Relaxed structures from a DFT study of S on As's site at the As core of the 30° Shockley partial in AlAs (F-43m)

They can include metastable forms and reference structures, such as a clean host or a free molecule. Learned potentials proposed many of the starting structures, and made any amorphous part.

The host after the guest has left (288 Al and 288 As atoms), relaxed in r2SCAN:
576
Lattice="21.4726 -19.6914 0.9582 20.3661 19.6914 -0.876 0 0 16.0645" pbc="T T T"
Al 28.79 10.218 -0.374
Al 12.553 6.962 -0.273
As 12.529 9.434 -0.341
As 26.478 9.4 -0.27
As 17.237 6.139 -0.185
As 24.199 6.123 -0.178
Al 19.555 6.946 -0.165
Al 26.502 6.955 -0.238
As 19.519 9.402 -0.195
Al 14.859 10.238 -0.246
Al 21.837 10.213 -0.204
As 14.863 12.704 -0.24
As 21.826 12.665 -0.188
Al 17.196 13.506 -0.178
Al 24.143 13.479 -0.24
As 24.149 15.925 -0.182
As 21.96 2.843 -0.074
Al 17.307 3.68 -0.108
Al 24.258 3.672 -0.1
As 17.231 15.967 -0.104
Al 19.563 16.793 -0.09
Al 15.155 0.413 0.018
Al 22.081 0.388 0.045
As 24.571 -3.724 0.221
Al 12.963 -2.873 0.184
Al 10.707 -6.168 0.347
As 10.677 -3.719 0.273
Al 26.884 -2.892 0.263
As 29.332 -6.978 0.425
As 31.677 -3.626 0.41
Al 6.112 -3.033 0.427
Al 29.333 -9.461 0.498
As 8.423 -7.05 0.491
Al 31.658 -6.119 0.505
Al 34.029 -2.825 0.805
Al 4.077 0.315 0.899
As 41.139 -0.435 1.027
As 34.162 -0.363 1.15
Al 38.882 0.424 1.085
As 4.363 2.768 1.29
Al 34.544 3.781 1.459
As 34.59 6.223 1.486
As 32.239 3.029 1.633
Al 6.731 3.556 1.596
As 6.712 6.051 1.555
Al 9.035 6.921 1.645
Al 29.954 7.032 1.647
As 29.945 9.466 1.636
Al 11.352 10.255 1.646
Al 25.312 10.221 1.744
As 11.489 2.857 1.796
Al 13.803 3.687 1.846
As 27.67 6.148 1.764
As 13.738 6.151 1.755
Al 23.035 6.946 1.83
Al 16.062 6.958 1.811
As 16.032 9.42 1.771
As 23 9.398 1.801
Al 18.357 10.227 1.811
As 18.355 12.687 1.827
As 25.3 12.666 1.752
Al 20.68 13.502 1.829
As 25.424 2.85 1.915
As 18.482 2.858 1.918
Al 20.791 3.671 1.923
Al 27.713 3.696 1.854
As 20.724 6.127 1.85
As 20.71 15.958 1.893
Al 23.032 16.802 1.857
As 30.065 -0.444 1.978
Al 11.678 0.402 2.017
Al 18.609 0.402 2.044
As 9.404 -0.44 2.075
As 16.306 -0.41 2.051
As 23.248 -0.441 2.071
Al 25.539 0.395 2.055
As 18.757 -16.813 2.195
Al 21.096 -15.996 2.192
As 14.113 -3.684 2.208
As 21.073 -3.707 2.187
Al 16.416 -2.866 2.166
Al 23.388 -2.898 2.209
As 21.156 -13.536 2.269
Al 23.499 -12.755 2.327
Al 16.541 -12.672 2.295
As 23.505 -10.286 2.328
As 16.533 -10.222 2.306
Al 18.853 -9.421 2.287
As 18.819 -6.966 2.255
As 25.813 -7.015 2.344
Al 21.139 -6.166 2.266
Al 14.169 -6.136 2.281
As 28.083 -3.715 2.303
Al 9.495 -2.895 2.262
Al 30.396 -2.858 2.34
Al 32.191 0.676 2.293
Al 25.836 -9.486 2.41
Al 11.889 -9.403 2.388
As 11.862 -6.957 2.36
Al 28.131 -6.179 2.408
As 30.504 -10.287 2.529
As 32.833 -6.953 2.54
Al 7.248 -6.213 2.484
As 7.232 -3.784 2.457
Al 35.174 -6.162 2.719
As 35.222 -3.695 2.787
Al 37.577 -2.885 2.877
As 2.757 -0.429 2.861
Al 0.496 0.408 2.944
As 37.775 -0.428 3.087
Al 35.495 0.395 3.152
As 35.67 2.869 3.413
Al 33.435 7.046 3.506
As 31.115 6.27 3.642
Al 28.772 10.282 3.648
As 5.981 -0.566 3.733
As 7.964 2.797 3.666
Al 31.144 3.844 3.676
As 10.232 6.128 3.679
Al 12.552 6.964 3.743
As 12.532 9.437 3.674
As 26.476 9.42 3.747
As 28.899 2.862 3.84
Al 10.275 3.659 3.772
As 17.235 6.139 3.833
As 24.203 6.132 3.839
Al 26.506 6.97 3.773
As 19.519 9.405 3.821
Al 14.863 10.24 3.77
Al 21.837 10.22 3.812
As 14.871 12.706 3.775
As 21.826 12.672 3.827
Al 17.206 13.511 3.841
Al 24.141 13.492 3.773
As 24.148 15.931 3.828
As 21.962 2.848 3.943
As 14.986 2.87 3.88
Al 17.302 3.679 3.91
Al 24.26 3.677 3.914
Al 19.554 6.948 3.851
As 17.253 15.973 3.917
Al 19.592 16.8 3.927
Al 8.159 0.346 4.047
Al 15.117 0.413 4.037
Al 28.99 0.39 4.023
As 12.815 -0.408 4.067
As 19.782 -0.424 4.066
As 26.7 -0.435 4.084
Al 22.084 0.392 4.065
As 22.259 -16.832 4.182
Al 24.641 -16.078 4.25
Al 17.617 -15.983 4.217
As 17.587 -3.688 4.183
As 24.574 -3.724 4.239
Al 12.931 -2.862 4.204
Al 19.898 -2.881 4.18
As 24.668 -13.597 4.332
As 17.681 -13.522 4.287
Al 20.007 -12.713 4.281
As 20.012 -10.252 4.296
Al 22.34 -9.455 4.324
Al 15.374 -9.399 4.318
As 22.312 -6.992 4.285
As 15.339 -6.949 4.287
Al 24.636 -6.188 4.332
Al 17.652 -6.142 4.257
As 10.634 -3.688 4.295
Al 26.886 -2.888 4.276
As 27.016 -10.31 4.438
As 13.059 -10.202 4.384
As 29.34 -6.97 4.437
Al 10.685 -6.137 4.367
As 31.692 -3.6 4.401
Al 6.06 -2.864 4.441
Al 27.01 -12.796 4.491
Al 29.337 -9.454 4.514
As 8.38 -6.964 4.516
Al 31.663 -6.099 4.512
Al 34.071 -2.862 4.799
Al 4.073 0.355 4.869
Al 32.276 0.678 4.895
As 41.227 -0.429 5.053
Al 38.947 0.416 5.113
As 34.409 -0.443 5.191
As 4.341 2.802 5.315
Al 34.584 3.788 5.437
As 34.607 6.229 5.487
As 32.3 3.009 5.647
Al 6.713 3.57 5.606
As 6.709 6.062 5.574
As 29.94 9.481 5.641
Al 9.034 6.923 5.663
Al 29.952 7.044 5.656
Al 11.352 10.257 5.659
As 11.475 2.856 5.817
Al 27.718 3.698 5.824
As 13.734 6.148 5.773
As 27.672 6.153 5.773
Al 16.058 6.957 5.828
Al 23.035 6.953 5.844
As 16.032 9.421 5.789
As 23.001 9.406 5.817
Al 18.358 10.229 5.827
Al 25.312 10.237 5.762
As 18.362 12.689 5.846
As 25.29 12.684 5.773
Al 20.689 13.507 5.848
As 18.481 2.859 5.934
As 25.43 2.853 5.925
Al 13.792 3.683 5.866
Al 20.791 3.674 5.938
As 20.725 6.13 5.866
As 20.728 15.966 5.92
Al 23.06 16.793 5.876
As 30.299 -0.363 6.029
As 9.304 -0.423 6.126
As 16.302 -0.41 6.054
As 23.257 -0.438 6.091
Al 11.606 0.401 6.055
Al 18.605 0.403 6.054
Al 25.549 0.398 6.071
As 18.773 -16.815 6.203
Al 21.113 -16.002 6.198
As 14.105 -3.683 6.214
As 21.078 -3.705 6.202
Al 16.409 -2.866 6.177
Al 23.392 -2.896 6.224
As 21.166 -13.539 6.283
Al 16.554 -12.668 6.303
Al 23.506 -12.749 6.329
As 23.512 -10.279 6.338
As 16.54 -10.218 6.318
Al 18.859 -9.418 6.301
As 18.824 -6.963 6.269
Al 21.143 -6.164 6.28
Al 14.165 -6.134 6.291
As 28.118 -3.687 6.309
Al 9.449 -2.869 6.298
Al 30.437 -2.812 6.335
Al 25.843 -9.477 6.424
Al 11.887 -9.396 6.397
As 11.856 -6.951 6.366
As 25.827 -7.002 6.358
Al 28.147 -6.16 6.418
As 30.505 -10.286 6.545
As 32.833 -6.95 6.55
Al 7.207 -6.11 6.524
As 7.146 -3.653 6.516
Al 35.179 -6.176 6.739
As 35.23 -3.709 6.81
Al 37.585 -2.888 6.896
As 2.889 -0.441 6.893
Al 0.6 0.4 6.978
As 37.803 -0.427 7.119
Al 35.549 0.46 7.16
As 35.698 2.91 7.42
Al 33.443 7.035 7.504
Al 31.12 3.796 7.63
As 31.13 6.228 7.636
Al 28.77 10.282 7.649
As 7.931 2.782 7.682
As 10.223 6.116 7.698
As 12.528 9.432 7.689
As 28.872 2.89 7.848
Al 10.255 3.642 7.791
As 17.234 6.139 7.849
Al 12.544 6.958 7.76
Al 26.504 6.967 7.781
As 19.519 9.406 7.839
As 26.475 9.417 7.758
Al 14.861 10.234 7.789
Al 21.837 10.222 7.83
As 14.871 12.701 7.797
Al 24.144 13.497 7.802
As 14.985 2.868 7.895
Al 17.3 3.68 7.925
Al 24.261 3.679 7.92
As 24.202 6.132 7.852
Al 19.552 6.949 7.866
As 21.828 12.675 7.851
Al 17.206 13.508 7.858
As 24.154 15.94 7.871
As 17.255 15.971 7.937
Al 19.596 16.8 7.948
Al 15.119 0.411 8.04
Al 29.042 0.447 7.976
As 21.963 2.848 7.955
As 12.823 -0.415 8.062
As 19.785 -0.425 8.074
As 26.759 -0.428 8.085
Al 22.085 0.392 8.076
As 22.266 -16.831 8.2
Al 17.654 -15.972 8.23
As 17.588 -3.69 8.192
Al 12.927 -2.868 8.213
Al 19.899 -2.882 8.193
Al 8.114 0.341 8.159
Al 24.624 -16.034 8.26
As 24.663 -13.565 8.348
As 17.693 -13.513 8.301
Al 20.019 -12.708 8.294
As 20.018 -10.248 8.31
Al 22.347 -9.451 8.338
Al 15.375 -9.404 8.327
As 15.339 -6.954 8.295
As 22.319 -6.987 8.299
Al 24.644 -6.181 8.345
Al 17.652 -6.144 8.269
As 10.631 -3.697 8.299
As 24.59 -3.715 8.252
Al 26.907 -2.886 8.281
As 13.058 -10.213 8.389
Al 10.685 -6.144 8.377
As 31.678 -3.616 8.413
Al 27.009 -12.787 8.509
As 27.016 -10.303 8.455
Al 29.337 -9.454 8.53
As 8.377 -6.964 8.507
As 29.337 -6.969 8.452
Al 31.662 -6.115 8.528
Al 6.077 -2.856 8.636
Al 34.041 -2.899 8.802
Al 4.014 0.385 8.965
As 34.315 -0.426 9.114
As 41.251 -0.428 9.062
Al 38.971 0.419 9.128
As 6.174 -0.535 9.28
As 4.299 2.837 9.325
Al 34.614 3.797 9.448
Al 32.252 0.671 9.543
As 34.6 6.232 9.501
Al 6.683 3.558 9.62
As 6.701 6.055 9.592
As 29.949 9.448 9.629
As 32.287 3.046 9.656
Al 9.026 6.915 9.68
Al 29.961 7.012 9.651
Al 11.35 10.25 9.677
As 11.48 2.843 9.831
Al 27.7 3.706 9.847
As 13.733 6.147 9.788
As 27.669 6.153 9.786
Al 16.057 6.956 9.845
As 16.029 9.418 9.808
As 22.997 9.397 9.833
Al 18.355 10.225 9.845
Al 25.309 10.219 9.777
As 25.297 12.662 9.792
As 25.421 2.85 9.937
As 18.482 2.857 9.946
Al 13.792 3.683 9.88
Al 20.79 3.672 9.949
As 20.722 6.127 9.88
Al 23.032 6.946 9.858
As 18.355 12.686 9.866
Al 20.681 13.502 9.869
As 20.712 15.96 9.947
Al 23.037 16.793 9.903
As 16.312 -0.414 10.056
As 23.27 -0.438 10.096
As 30.192 -0.413 10.082
Al 11.693 0.389 10.085
Al 18.61 0.401 10.061
Al 25.568 0.398 10.07
As 18.78 -16.813 10.228
Al 21.118 -16.001 10.219
As 14.113 -3.691 10.218
As 21.081 -3.705 10.215
Al 16.415 -2.869 10.187
Al 23.397 -2.896 10.236
As 9.422 -0.448 10.16
As 21.166 -13.539 10.3
Al 16.556 -12.669 10.317
As 16.538 -10.22 10.332
Al 18.859 -9.419 10.315
As 18.823 -6.964 10.283
Al 21.144 -6.165 10.295
Al 14.169 -6.143 10.301
As 28.11 -3.694 10.331
Al 9.492 -2.895 10.33
Al 23.503 -12.741 10.352
As 23.509 -10.274 10.359
Al 25.842 -9.476 10.442
Al 11.891 -9.413 10.405
As 11.863 -6.968 10.37
As 25.824 -7.001 10.376
Al 28.145 -6.169 10.437
Al 30.442 -2.88 10.375
As 30.502 -10.291 10.562
As 32.83 -6.955 10.568
Al 7.246 -6.212 10.563
As 7.224 -3.786 10.584
Al 35.173 -6.172 10.754
As 35.213 -3.696 10.824
Al 37.572 -2.891 10.906
As 2.796 -0.434 10.952
Al 0.528 0.405 11.034
As 37.746 -0.421 11.103
Al 35.489 0.474 11.16
As 35.681 2.914 11.445
Al 33.443 7.033 11.529
As 7.915 2.747 11.691
Al 31.091 3.803 11.687
As 10.216 6.098 11.711
As 31.127 6.229 11.655
As 12.523 9.424 11.706
Al 28.791 10.209 11.659
Al 10.251 3.618 11.802
Al 12.539 6.948 11.775
Al 26.498 6.958 11.799
As 26.476 9.402 11.774
Al 14.854 10.235 11.805
Al 21.833 10.207 11.846
As 14.859 12.705 11.815
Al 24.135 13.46 11.815
As 14.995 2.868 11.907
As 28.85 2.89 11.87
Al 17.308 3.68 11.94
Al 24.252 3.674 11.937
As 17.236 6.138 11.864
As 24.197 6.125 11.866
Al 19.553 6.944 11.883
As 19.515 9.399 11.854
As 21.818 12.657 11.866
Al 17.195 13.507 11.874
As 24.124 15.902 11.887
As 21.956 2.844 11.968
As 17.229 15.972 11.954
Al 19.566 16.798 11.965
As 12.899 -0.427 12.081
As 19.78 -0.427 12.085
As 26.727 -0.437 12.109
Al 8.122 0.301 12.128
Al 15.172 0.413 12.061
Al 22.081 0.388 12.081
Al 28.991 0.454 12.061
As 22.249 -16.828 12.233
Al 17.649 -15.971 12.249
As 17.588 -3.691 12.206
Al 12.965 -2.88 12.23
Al 19.898 -2.883 12.206
Al 24.609 -16.031 12.287
As 17.684 -13.513 12.319
Al 20.014 -12.709 12.311
As 20.013 -10.249 12.327
Al 15.373 -9.406 12.344
As 15.337 -6.956 12.311
As 22.314 -6.989 12.318
Al 17.651 -6.146 12.284
As 10.68 -3.731 12.314
As 24.582 -3.718 12.27
Al 26.899 -2.895 12.308
As 24.656 -13.564 12.374
As 13.055 -10.216 12.406
Al 22.342 -9.453 12.359
Al 10.71 -6.176 12.392
Al 24.639 -6.185 12.365
Al 27.005 -12.79 12.526
As 27.012 -10.306 12.473
Al 29.333 -9.459 12.547
As 8.426 -7.059 12.519
As 29.332 -6.974 12.472
As 31.672 -3.629 12.451
Al 31.659 -6.129 12.551
Al 6.079 -3.038 12.644
Al 34.031 -2.892 12.831
Al 3.875 0.387 13.025
As 34.276 -0.414 13.135
As 41.156 -0.428 13.087
Al 38.881 0.423 13.151
As 6.062 -0.64 13.254
As 4.306 2.819 13.343
Al 34.598 3.796 13.49
As 34.592 6.231 13.528
Al 6.701 3.553 13.638
As 6.701 6.048 13.606
Al 32.23 0.676 13.685
As 32.269 3.054 13.695
Al 9.028 6.913 13.692
Al 29.958 7.007 13.684
As 29.953 9.438 13.663
Al 11.349 10.247 13.694
As 11.492 2.845 13.841
As 13.736 6.148 13.803
As 27.664 6.153 13.804
As 16.028 9.417 13.82
As 22.996 9.388 13.849
Al 25.309 10.202 13.795
As 25.297 12.644 13.805
Al 13.804 3.685 13.891
Al 27.685 3.708 13.882
As 20.723 6.123 13.897
Al 23.033 6.938 13.877
Al 16.06 6.956 13.859
Al 18.354 10.222 13.859
As 18.35 12.682 13.877
Al 20.675 13.494 13.881
Al 23.011 16.786 13.915
As 25.407 2.848 13.952
As 18.485 2.856 13.964
Al 20.792 3.668 13.969
As 20.695 15.95 13.952
As 9.486 -0.47 14.088
As 16.326 -0.414 14.09
As 23.238 -0.444 14.108
As 30.161 -0.424 14.109
Al 11.736 0.395 14.062
Al 18.622 0.401 14.086
Al 25.524 0.395 14.089
Al 21.098 -15.997 14.245
As 14.126 -3.694 14.247
As 21.072 -3.708 14.232
Al 16.425 -2.869 14.209
As 18.756 -16.813 14.252
As 21.156 -13.536 14.32
Al 16.548 -12.669 14.339
Al 18.853 -9.421 14.333
As 18.817 -6.965 14.301
Al 21.138 -6.167 14.313
Al 14.177 -6.145 14.324
Al 9.528 -2.923 14.322
Al 23.387 -2.9 14.254
Al 23.498 -12.75 14.38
As 23.506 -10.281 14.38
As 16.531 -10.22 14.351
Al 11.894 -9.419 14.43
As 11.872 -6.975 14.399
As 25.818 -7.007 14.394
As 28.1 -3.699 14.355
Al 30.431 -2.888 14.414
Al 25.838 -9.481 14.461
Al 7.27 -6.315 14.547
Al 28.139 -6.173 14.458
As 7.296 -3.912 14.539
As 30.5 -10.294 14.577
As 32.827 -6.96 14.59
Al 35.164 -6.161 14.774
As 35.193 -3.683 14.856
Al 37.551 -2.885 14.927
As 2.704 -0.443 14.996
Al 0.46 0.415 15.04
As 37.683 -0.417 15.134
Al 35.413 0.464 15.256
As 35.659 2.911 15.482
Al 33.434 7.032 15.561
As 7.97 2.79 15.704
Al 31.082 3.808 15.741
As 10.232 6.125 15.725
As 31.115 6.237 15.684
As 6.127 -0.646 15.839
Al 10.287 3.657 15.814
As 14.994 2.869 15.925
As 28.838 2.886 15.884
As 12.871 -0.419 16.104
As 19.78 -0.427 16.114
As 26.677 -0.438 16.109
Al 8.329 0.361 16.062
Al 28.939 0.443 16.069
As 22.245 -16.828 16.246
As 17.587 -3.691 16.232
Al 19.898 -2.883 16.228
Al 24.622 -16.064 16.319
Al 17.622 -15.972 16.273
As 17.675 -13.514 16.339
Al 20.004 -12.709 16.331
As 20.008 -10.249 16.344
As 15.337 -6.955 16.337
As 22.309 -6.992 16.334
Al 17.651 -6.146 16.306
As 24.66 -13.59 16.395
As 13.054 -10.215 16.434
Al 22.338 -9.456 16.376
Al 15.37 -9.406 16.367
Al 24.633 -6.189 16.382
Al 27.005 -12.799 16.544
As 27.012 -10.314 16.488
